DFT results

compound  space group  theory  remark  ΔE relative to the B1 phase [meV/atom]
hexagonal Ge1 Te1  P6_3/mmc  r²SCAN  doubtful: it includes the strain energy of another functional's geometry  63.57
h-MgO  P63/mmc  PBE  doubtful: it includes the strain energy of another functional's geometry  36.01